Computed values

## InB₃N₂As₂ (space group No. 25)
r²SCAN+rVV10 results
formation energy per atom: 0.26 eV atom⁻¹